First-principles data

1. L12 TiIr<sub>3</sub> (Pm-3m, No. 221), substitutional tungsten on the iridium site (W<sub>Ir</sub>), 4.17% W substitution: LDA density of states within about 0.4 eV of the Fermi energy 0.727 states/eV per atom
2. LaAuAs (P6<sub>3</sub>/mmc, No. 194), substitutional silicon on the arsenic site (Si<sub>As</sub>), site fraction 1/8: HSE density of states within about 0.4 eV of the Fermi energy 0.518 states/eV per atom
3. Pt<sub>5</sub>S<sub>4</sub>Se<sub>3</sub>Te<sub>3</sub> (P1, No. 1): HSE06+D3(BJ) density of states within about 0.4 eV of the Fermi energy 0.168 states/eV per atom
4. CaMg<sub>4</sub>Ir (Pmma, No. 51), neutral vacant iridium site (Va<sub>Ir</sub>), 24 atoms/cell: HSE density of states within about 0.4 eV of the Fermi energy 0.450 states/eV per atom